Simulation summary

Compound; Space group; System; Functional; Remark; Result
LaCoPtSi2; P4/nmm; alternating spin-up and spin-down (100) planes; HSE06 hybrid DFT; -; "density of states within about 0.2 eV of the Fermi energy 0.364 states/eV per atom; highest spin moment of any atom 1.667 μB"
Ag7Si2; P-3m1; -; r2SCAN meta-GGA; -; density of states within about 0.2 eV of the Fermi energy 0.263 states/eV per atom
Sc2TiCu; P4/mmm; -0.5% uniaxial deformation along [001]; vdW-DF3-opt2; -; "density of states within about 0.2 eV of the Fermi energy 1.114 states/eV per atom; average Fermi velocity 2.509 10⁵ m/s; elastic strain energy 0.060 meV/atom; applied uniaxial stress (σ > 0 for tension) -0.289 GPa"
Cr2GaC MAX phase; P6_3/mmc; -; HSE06 hybrid DFT; -; "density of states within about 0.2 eV of the Fermi energy 0.282 states/eV per atom; VRH shear modulus G 157.2 GPa; Hill Young's modulus EH 383.1 GPa; C11 428.0 GPa; C12 117.0 GPa; C13 138.9 GPa"
La4As2SSe2; C2/m; under uniaxial strain of +2% in the [010] direction, other dimensions fixed; DFT (PBEsol); -; "density of states within about 0.2 eV of the Fermi energy 0.376 states/eV per atom; elastic strain energy 3.088 meV/atom; applied uniaxial stress (σ > 0 for tension) 1.845 GPa"
EuNiSi3; I4mm; in the EuNiGe3 lattice; DFT (PBEsol); doubtful: the average over energy may be far from the value at the Fermi level itself, and can even change the other way; "density of states within about 0.2 eV of the Fermi energy 0.691 states/eV per atom; spin polarization ratio near the Fermi energy 53.38 %"
Sc6ZrTa; Pmm2; -; rSCAN; -; density of states within about 0.2 eV of the Fermi energy 1.350 states/eV per atom
Sr2Ru4CuSb3; P-4m2; -; r2SCAN meta-GGA; -; density of states within about 0.2 eV of the Fermi energy 0.679 states/eV per atom